Computed values

We ran a mean-field microkinetic model on RPBE//rev-vdW-DF2 (worse than guessing on published processes) on thermal ALD of W on W(110) from W((CH3)3CN)2(N(CH3)2)2, then AlH3(N(CH3)3) (doses: 10 Pa for 2 s then 100 Pa for 10 s, with 5 s purges) (remark: this model missed its lab check; the model has no sink for the precursor's carbon, so any that stays limits growth; the cycles deposit an excess of the co-reactant's metal, with solid WAl5 favoured; the co-reactant alone keeps depositing its own metal) and found that its net GPC (W, 400 °C) is 0.00 atoms/nm².